Simulation summary

| Formula | Symmetry | System | Functional | Result |
|---|---|---|---|---|
| Ta2VN3 | P-6 | -0.8% uniaxial strain along [1-100] | PBEsol | ΔE vs. the undeformed cell 0.910 meV per atom; applied uniaxial stress (σ > 0 for tension) -3.364 GPa |
| W3MoSe8 | Pmm2 | (010) biaxial strain, ε = +2% | CHGNet 0.3.0+D3(BJ) (machine-learned potential) | ΔE vs. the undeformed cell 9.096 meV per atom; mean in-plane stress σ∥ (positive = tensile) 3.624 GPa |
| SnS2 | Fd-3m | +1% uniaxial strain along [110] | PBEsol | ΔE vs. the undeformed cell 0.491 meV per atom; applied uniaxial stress (σ > 0 for tension) 0.670 GPa |
| HfTiO4 | C2/m | +4.5% shear strain between [010] and [001] | PBE | ΔE vs. the undeformed cell 3.745 meV per atom; σ_shear 2.058 GPa |